First-principles data

compound & case & functional & remark & a_iso(¹¹⁵In) [MHz] & principal hyperfine parameter A_ii of ¹¹⁵In (smallest in magnitude) [MHz] & A_mid(¹¹⁵In) (hyperfine principal value of intermediate magnitude) [MHz] & ¹¹⁵In hyperfine coupling tensor principal component (largest in magnitude) [MHz] \\
\hline
amorphous InGaZnO4 (cooled at 3 K/ps) & In atom (neighbours O at 2.07, 2.15, 2.16, 2.24 and 2.38 Å; nearest metal Zn at 3.00 Å; 4.3 Å from the defect) at an O vacancy (charge +1; the missing O was bonded to 3 In and 1 Zn; nearest metals In at 2.1 Å, Zn at 2.2 Å, In at 2.6 Å, In at 3.1 Å and In at 3.3 Å) & HSE06 on r2SCAN geometries & not checked against measurements; a learned potential made the glass; it may ionize in a larger cell; this method's Ga and In couplings were 30 to 70% too small in two measured radicals; the isotropic part lacks core polarization; this form is never the stable one in HSE06 & 232 & 231 & 231 & 233 \\